[DFT-r2SCAN] MnS (R-3m): highest spin moment of any atom = 4.344 Bohr magnetons; vs experiment: MnS (α, Fm-3m): ordered moment = 5 μB (for Mn, low temperature, neutron diffraction)
[PBE+SOC] HfZrCN (No. 156) (remark: doubtful: it includes the strain energy of another functional's geometry): E_form = -1.22 eV per atom